Task: estimate the r2SCAN result for Al2CuN4V [#121].
Answer: atomic volume 10.7 Å3/atom

Q: What does r2SCAN give for antiperovskite La3AlN [Pm-3m]?
A: The density ρ is 5.73 g cm⁻³, the energy of cohesion is 4.92 eV per atom and the Fermi-level density of states is 0.459 per eV per atom.

Q: What does r2SCAN give for Ge3Pt [#166]?
A: The E_form is -0.21 eV per atom.

Task: estimate the r2SCAN result for a (101)-oriented marcasite-type cobalt diselenide surface.
Answer: E_vac − E_F 4.89 eV

Q: What does PBEsol+DMFT at 600 K with J = 0.3 eV and a fixed double counting, paramagnetic give for L21 Co2GeSc (j: 0.3, double counting: fixed, bands: pbesol, kelvin: 600)?
A: The DMFT bandgap E_g in the PM phase is 0.0 eV, the DMFT mass enhancement 1/Z is 1.52, the DMFT Sommerfeld coefficient C_el/T per formula unit is 26.8 mJ/(mol K²), the largest screened local moment along one axis from paramagnetic DMFT is 0.28 Bohr magnetons and the highest DMFT-calculated instantaneous local moment along the quantization axis is 1.31 Bohr magnetons.

Task: estimate the r2SCAN+U result for LaO6Ti3 [#193].
Answer: maximum magnetic moment on an individual atom 0.65 Bohr magnetons, magnetization 0.00 T and energy by which FM order is favored over the best competing order -1 meV per magnetic atom

Task: estimate the r2SCAN result for a (001)-oriented FeGeMn2 surface [#119].
Answer: surface energy γ 1.71 J/m²

Q: What does r2SCAN give for a (10-17)-oriented alpha-rhodium(III) oxide surface (remark: may be polar)?
A: The surface energy γ is 1.91 J/m².

Task: estimate the HSE06 result for Mg2N6NbY3 [#12].
Answer: calculated energy gap 1.19 eV

Task: estimate the r2SCAN result for a (110)-oriented CoLaSi2 surface [#63].
Answer: surface energy γ 1.35 J/m²

Q: What does r2SCAN give for MnSb3Ti2 [#194]?
A: The shear elastic modulus is 46 GPa and the elastic modulus is 114 GPa.

Q: What does r2SCAN give for Al2O5Si [#9]?
A: The magnetization M is 0.00 μ_B/atom.

Task: estimate the r2SCAN result for GaN4Ti3 [#160].
Answer: magnetization M 0.00 μ_B/atom

Q: What does r2SCAN+rVV10 give for BiGa2O5 [#14]?
A: The calculated energy gap is 0.00 eV.

Q: What does r2SCAN give for C2Cr2GeMn4Si [#38]?
A: The maximum magnetic moment on an individual atom is 3.01 Bohr magnetons, the magnetization is 0.39 T, the magnitude of the spin polarization at the Fermi level is 14 % and the energy by which FM order is favored over the best competing order is -9 meV per magnetic atom.

Task: estimate the r2SCAN result for BaIrTe3 [#14].
Answer: E_form -0.92 eV per atom

Q: What does r2SCAN give for Mg3SeS2 [Cc]?
A: The bulk modulus B_0 is 56 GPa.

Q: What does r2SCAN+U give for AsCuO5Sc [#62]?
A: The density ρ is 4.41 g cm⁻³.

Task: estimate the r2SCAN result for AuMgTi2 [#11].
Answer: maximum magnetic moment on an individual atom 1.05 Bohr magnetons, magnetization 0.00 T, magnitude of the spin polarization at the Fermi level 0.00 % and energy by which FM order is favored over the best competing order -25 meV per magnetic atom

Q: What does r2SCAN give for Ge4HfMnNiZn2 [#156]?
A: The atomic volume is 18.1 Å3/atom.

Task: estimate the r2SCAN result for CuLi12N6NaNi4 [#164].
Answer: magnetization M 0.00 μ_B/atom

Task: estimate the r2SCAN+rVV10 result for GeMgP4Sc2 [#11].
Answer: atomic volume 19.3 Å3/atom

Task: estimate the r2SCAN result for V6Mo3C8 [P63/mcm].
Answer: shear elastic modulus 200 GPa and elastic modulus 488 GPa

Q: What does r2SCAN give for AlHfMg [#123]?
A: The density ρ is 6.44 g cm⁻³, the decomposition energy (negative if stable) is 203 meV per atom, the energy of cohesion is 4.00 eV per atom and the Fermi-level density of states is 0.47 per eV per atom.